formula & space group & system & functional & remark & result \\
\hline
reaction CrO$_{2}$Cl(NH$_{2}$)(g) + e⁻ → CrO$_{2}$(NH$_{2}$)⁺(g) + Cl⁻(g) + e⁻ & - & - & CCSD(T)//ωB97X-D3(BJ) & not checked against measurements; some of this molecule's thresholds have a large triples correction & thermochemical threshold energy at 0 K 9.06 eV \\
Si2N2O & Cmc21 & vacancy of N next to a vacancy of Si, charge +1, spin 1, about C1 symmetry, nucleus: O with 2 Si at 1.62 to 1.63 Å, 2.62 Å from the atom with the most spin & HSE06 & - & isotropic ¹⁷O hyperfine coupling a -3.42 MHz; axial ¹⁷O hyperfine coupling b (A∥ = a + 2b) -3.77 MHz; quadrupole coupling eQVzz/h of ¹⁷O -5.26 MHz; field-gradient asymmetry η 0.17; net spin on the atom (in its Voronoi cell) 0.040 electrons; net s spin on the atom (in its PAW sphere) 0.001 electrons \\
α-quartz SiO$_{2}$ & - & F interstitial defect (F$_{\mathrm{i}}$) & r2SCAN & the guest may have taken a host atom's site & distance from the F atom to its nearest neighbour, Si (charge +1) 1.70 Å \\
SiICH$_{3}$ on Cu(111) & - & - & rev-vdW-DF2 & some starts fell apart, so it may be short-lived & shortest bond from adsorbate I to surface Cu 2.73 Å; longest C-H bond length within the adsorbate 1.11 Å; C-Si bond length within the adsorbate 1.89 Å; Si-I bond length within the adsorbate 2.58 Å \\
(2×1)-reconstructed Si(001) with all other surface sites left bare & - & band of the Si-H stretch of SiH bonded to three Si (one mode per cell) at the reacting site before the step H* + Cl* → HCl(g) (at neighbouring atoms of two dimers in one row (Si-H and Ge-Cl)), 2.4 nm² supercell & rev-vdW-DF2 & - & mean length of the stretching bonds 1.503 Å \\
gaseous CoCl2(NHMe2) & - & - & ωB97M-V//PBE0-D3(BJ) & - & ground-state spin multiplicity 4 \\
polar Pca2₁ phase of HfO$_{2}$ with 6.25 cat.% Ca and compensating vacancies on 3.12% of O sites & - & single-domain (111) epitaxial film at -2% in-plane biaxial strain, single Hf$_{30}$Ca$_{2}$O$_{62}$ SQS, 1 ∥ long axis, 3 ∥ polarization defined relative to the fluorite phase & LDA & not checked against measurements & elastic constant C44 90 GPa; elastic constant C55 89 GPa; elastic constant C66 123 GPa \\
CNC(CH3)(O)NC* dissociation into CH3C(O)NC* and CN* on Ni(111) & - & - & harmonic transition-state theory on r²SCAN+rVV10//rev-vdW-DF2 & the same calculation in rev-vdW-DF2 missed its lab check on barriers & log10 of the forward rate constant in s⁻¹ (200 °C) 12.9; log10 of the forward rate constant in s⁻¹ (300 °C) 13.0; log10 of the forward rate constant in s⁻¹ (400 °C) 13.0; log10 of the backward rate constant in s⁻¹ (300 °C, per site at unit coverages) 3.8 \\
CuAu-I ordered InGaAs$_{2}$ & P$\bar{4}$m2, tetragonal & vacancy-H pair (V$_{\mathrm{Ga}}$–H$_{\mathrm{i}}$), ordered alloy, lowest-energy configuration for each charge state & DD-r²SCAN & not checked against measurements & lowest principal value of the elastic dipole (positive if it expands the crystal) (charge 0) -4.2 eV; middle principal value of the elastic dipole (positive if it expands the crystal) (charge 0) -3.1 eV; highest principal value of the elastic dipole (positive if it expands the crystal) (charge 0) 1.8 eV \\
bare W(110) & - & ordered monolayer of the alkyne C12H5F17 (R-C≡CH → RCC* + ½ H2, R = 1H,1H,2H,2H-perfluorodecyl), 2.36 molecules per nm², 1 per cell & optB88-vdW on rev-vdW-DF2 geometries & not checked against measurements; noisy by about 0.05 eV & work function of the uncoated surface 5.07 eV \\
Al(Me-amd)(CH3) adsorbed on Al-terminated RuAl(100) & - & Me-amd: N,N'-dimethylacetamidinate & RPBE//rev-vdW-DF2 & the same calculation in rev-vdW-DF2 missed its lab check & formation energy (against Al(s), CH4(g), NH3(g) and H2(g)) 5.09 eV \\
ZnO with 66.7% cation-site Mg doping in the layered-hexagonal (h-BN-type) phase, layers held planar & - & film constrained in plane to the (0001) net of the wurtzite phase, equibiaxial strain -1%, alloy modeled by one Mg$_{32}$Zn$_{16}$O$_{48}$ SQS & HSE06 on r²SCAN+rVV10 geometries & this method missed its lab check & calculated band gap (counting any defect levels) 4.48 eV \\